DFT results

We ran DFT-LDA on β-manganese monoboride and found that its DOS within ~0.2 eV of EF is 0.666 states/eV per atom, its near-EF spin polarization is 29.56 % and its maximum local spin moment is 1.752 μB.

We ran DFT-LDA on a (001)-oriented surface of B27-titanium monoboride (film thickness 9.1 Å) and found that its DOS within ~0.2 eV of EF is 0.745 states/eV per atom.

We ran DFT (PBE) on a (110) film of BeFeNiSi (about 8 Å thick, with Zn for the outermost Be) and found that its DOS within ~0.2 eV of EF is 0.585 states/eV per atom and its near-EF spin polarization is -32.28 %.

When a (11-20)-oriented surface of CrMoCN in P3m1 (film thickness 8.4 Å) is calculated with DFT (PBEsol) (remark: doubtful), the DOS within ~0.2 eV of EF is 0.535 states/eV per atom.

We ran r2SCAN meta-GGA on a slab cut parallel to the (001) plane of Pt2GeSi (approximately 11 Å thick, indexed in the ordered unit cell, with Pb on the outermost Si sites) (remark: doubtful) and found that its DOS within ~0.2 eV of EF is 0.240 states/eV per atom.

When delta′-niobium nitride is calculated with PW91, the DOS within ~0.2 eV of EF is 0.205 states/eV per atom and the mean magnitude of the group velocity on the Fermi surface is 4.492 10⁵ m/s.

When a slab cut parallel to the (10-10) plane of zinc (thickness of about 11 Å, with substitution of the outermost Zn by Pb) is calculated with DFT (PBEsol), the DOS within ~0.2 eV of EF is 0.332 states/eV per atom.

When a (001)-oriented surface of B20 PtAl (film thickness 9.8 Å) is calculated with DFT-LDA, the DOS within ~0.2 eV of EF is 0.337 states/eV per atom.

When a (110)-oriented surface of half-Heusler NiMnSb (film thickness 10.3 Å) is calculated with DFT (PBEsol), the DOS within ~0.2 eV of EF is 0.344 states/eV per atom, the near-EF spin polarization is 69.46 % and the maximum local spin moment is 3.764 μB.

When an atomically thin sheet of niobium dioxide in P63/mmc (2L) is calculated with PBE+D3(BJ), the DOS within ~0.2 eV of EF is 0.738 states/eV per atom.

When a (010)-oriented surface of Ta2W2Mo in Cm (film thickness 6.7 Å) is calculated with r²SCAN+rVV10 (remark: doubtful), the DOS within ~0.2 eV of EF is 0.836 states/eV per atom.

We ran RPBE on sodium in P63/mmc and found that its DOS within ~0.2 eV of EF is 0.462 states/eV per atom and its mean magnitude of the group velocity on the Fermi surface is 10.54 10⁵ m/s.